C5H6AgN3O2 (Fdd2) | r2SCAN+rVV10 | elastic stiffness C44 5.0 GPa | elastic stiffness C55 14.8 GPa | elastic stiffness C66 12.5 GPa